DFT results

Task: estimate the r2SCAN+rVV10 with HSE06 band edges result for C2/m Ni3Sn4(100) on F-43m GaP(110) (remark: this method failed a lab check: a barrier's change between two metals on one substrate).
Answer: Ec − EF at the interface 1.49 eV and EF − Ev at the interface 0.72 eV